Computed values

With scalar-relativistic Hartree-Fock, we obtain for an isolated pair of neutral Rh and Bi atoms (lowest electronic state found, relative to the separate atoms) (remark: not checked against measurements) an interatomic potential at 0.9 Å of 506.8 eV, an interatomic potential at 1 Å of 324.9 eV and an interatomic potential at 1.1 Å of 212.5 eV. With scalar-relativistic r2SCAN, we obtain for the isolated neutral B–Ga diatomic system (lowest potential curve found, separated-atom asymptote set to zero) (remark: not checked against measurements) an interatomic potential at 1.4 Å of 3.134 eV, an interatomic potential at 1.5 Å of 0.914 eV, an interatomic potential at 1.6 Å of -0.520 eV and an interatomic potential at 1.8 Å of -1.897 eV. With scalar-relativistic r2SCAN, we obtain for the isolated neutral As–Ru diatomic system (lowest potential curve found, separated-atom asymptote set to zero) (remark: not checked against measurements) an interatomic potential at 0.7 Å of 667.2 eV, an interatomic potential at 0.8 Å of 408.4 eV, an interatomic potential at 0.9 Å of 256.8 eV, an interatomic potential at 1 Å of 162.6 eV, an interatomic potential at 1.1 Å of 101.9 eV and an interatomic potential at 1.2 Å of 62.60 eV. With scalar-relativistic MP2, we obtain for the isolated neutral N–Ir diatomic system (lowest potential curve found, separated-atom asymptote set to zero) (remark: not checked against measurements) an interatomic potential at 0.2 Å of 8443.7 eV, an interatomic potential at 0.3 Å of 3380.7 eV, an interatomic potential at 0.35 Å of 2263.0 eV, an interatomic potential at 0.4 Å of 1561.8 eV, an interatomic potential at 0.45 Å of 1111.2 eV and an interatomic potential at 0.5 Å of 809.7 eV. Calculations on the isolated neutral Mg–Y diatomic system (lowest potential curve found, separated-atom asymptote set to zero) with scalar-relativistic LDA (remark: not checked against measurements) yield an interatomic potential at 0.2 Å of 8843.9 eV, an interatomic potential at 0.25 Å of 5499.6 eV, an interatomic potential at 0.3 Å of 3582.9 eV, an interatomic potential at 0.35 Å of 2446.9 eV, an interatomic potential at 0.4 Å of 1745.7 eV and an interatomic potential at 0.45 Å of 1289.0 eV. Calculations on an isolated pair of neutral Cl and Re atoms (lowest electronic state found, relative to the separate atoms) with scalar-relativistic r2SCAN (remark: not checked against measurements) yield an interatomic potential at 0.3 Å of 7429.0 eV, an interatomic potential at 0.35 Å of 4969.6 eV, an interatomic potential at 0.4 Å of 3436.7 eV, an interatomic potential at 0.45 Å of 2420.2 eV, an interatomic potential at 0.5 Å of 1737.3 eV and an interatomic potential at 0.6 Å of 957.2 eV. With scalar-relativistic PBE0, we obtain for the isolated neutral Si–Mn diatomic system (lowest potential curve found, separated-atom asymptote set to zero) (remark: not checked against measurements) an interatomic potential at 0.15 Å of 11836.8 eV, an interatomic potential at 0.2 Å of 6773.3 eV, an interatomic potential at 0.25 Å of 4325.7 eV, an interatomic potential at 0.3 Å of 2869.0 eV, an interatomic potential at 0.35 Å of 1937.8 eV and an interatomic potential at 0.4 Å of 1353.5 eV. With scalar-relativistic CCSD(T), we obtain for the isolated neutral O–F diatomic system (lowest potential curve found, separated-atom asymptote set to zero) (remark: not checked against measurements) an interatomic potential at 0.07 Å of 9411.2 eV, an interatomic potential at 0.1 Å of 5604.1 eV, an interatomic potential at 0.125 Å of 3927.1 eV, an interatomic potential at 0.15 Å of 2879.7 eV, an interatomic potential at 0.2 Å of 1714.7 eV and an interatomic potential at 0.25 Å of 1127.0 eV.